Formula, Symmetry, Functional, Result
ScHf2Nb, #25, GGA-PBEsol, "near-Fermi-level density of states (DOS, window half-width ≈ 0.4 eV) 1.033 states/eV per atom"
Al4PN2As, #38, GGA-PBEsol, "near-Fermi-level density of states (DOS, window half-width ≈ 0.4 eV) 0.142 states/eV per atom; alloy formation enthalpy from the Amm2 parent compounds Al4P3As and Al4N3As 71.88 meV/atom"